We ran WC on CrBaS₂ (No. 129) (+1.5% biaxial strain in the (001) plane) and found that its magnetization M is 0.99 μB per atom.
We ran r²SCAN on Cd₃CrTe₄ (No. 215) and found that its magnetization M is 0.50 μB per atom.